Compound	System	Functional	Remark	Result
amorphous InGaZnO_x (In/Ga/Zn molar ratio 1/3/2)	Zn atom (bonded to 4 O; 3.65 Å from the defect) at interstitial H (charge +1; as a hydroxyl; nearest metals Zn at 2.2 Å, Zn at 2.4 Å, Ga at 2.4 Å, Zn at 2.5 Å and Zn at 2.5 Å)	LAK on r2SCAN geometries	such values missed their lab check; a learned potential made the glass	⁶⁷Zn C_Q 21.5 MHz
a-HfO2 (6.7 OH/nm²)	reaction O-H* + GeH4 → O-GeH3* + H2, 1.19 nm² cell	rev-vdW-DF2//r2SCAN+rVV10	not checked against measurements; one patch of a glass that a learned potential made	final-state energy with products adsorbed, relative to reactants at infinite separation 0.10 eV; overall reaction energy, separated reactants to separated products 0.17 eV; gaseous product desorption energy 0.06 eV
lacunar spinel Nb4GaS8	r2SCAN structure	LAK + Boltzmann transport with a constant mean free path	the same calculation in r2SCAN missed its lab check	Hall carrier concentration nH at 295 K (from the magnitude of the mean RH) 0.686 ×10²² cm⁻³; carrier Hall mobility normalised to a mean free path of 1 nm at 295 K 2.06 cm²/Vs
3-atom bismuth cluster on the (111) surface of copper	lowest form found, unreacted with the surface	RPBE	the same calculation in r2SCAN+rVV10 missed its lab check	−E_form per atom of the adsorbed cluster, relative to isolated adatoms (positive = stable) 0.25 eV; binding energy of one atom to the rest of the adsorbed cluster, relative to an isolated adatom (positive if bound) 0.48 eV; mean adsorption energy per atom relative to free atoms (positive = exothermic) 2.61 eV